formula & space group & theory & result \\
\hline
YP$_3$O$_9$ & Cc, No. 9 & r²SCAN & density 2.82 g/cm³; energy above competing phases 12 meV/atom; cohesive energy 5.79 eV/atom \\
PtSi$_3$P$_2$ & P1, No. 1 & r²SCAN & density 5.50 g/cm³; cohesive energy 4.85 eV/atom \\
Fe$_{17}$Y$_2$C$_2$ & C2/m, No. 12 & r²SCAN & density 7.08 g/cm³; energy above competing phases 50 meV/atom; cohesive energy 4.93 eV/atom; states at Fermi level 0.47 per eV per atom \\
AlTa$_2$TiC$_2$ & P6$_3$/mmc, No. 194 & r²SCAN & density 9.88 g/cm³; energy above competing phases -12 meV/atom; cohesive energy 7.34 eV/atom; states at Fermi level 0.23 per eV per atom \\
Ni$_4$SrO$_8$ & R$\bar{3}$m, No. 166 & r2SCAN+U & density 4.50 g/cm³; energy above competing phases 38 meV/atom \\
MgBiO$_3$ & R3, No. 146 & r²SCAN & density 7.41 g/cm³; energy above competing phases 76 meV/atom; cohesive energy 4.28 eV/atom \\
PuNi3-type GdFe3 & R-3m & r²SCAN & density 8.45 g/cm³; energy above competing phases -6 meV/atom; cohesive energy 4.51 eV/atom; states at Fermi level 0.69 per eV per atom \\
KAu3Sn3 & Pmmn & r²SCAN & density 9.61 g/cm³; energy above competing phases -9 meV/atom; cohesive energy 3.26 eV/atom; states at Fermi level 0.35 per eV per atom \\